r2SCAN+rVV10 run on rhombohedral Sb₂Te₃ (antimony(III) telluride) (R-3m) finished: r2SCAN-BTE phonon thermal conductivity at 300 K, maximised over all directions = 2.05 W/(m·K)
r²SCAN run on MgAs2O6 (P-31m) finished: r2SCAN-BTE phonon thermal conductivity at 300 K, maximised over all directions = 24.81 W/(m·K), relative increase in r²SCAN κ_lat at T = 300 K on removing phonon-isotope scattering = 0.93 %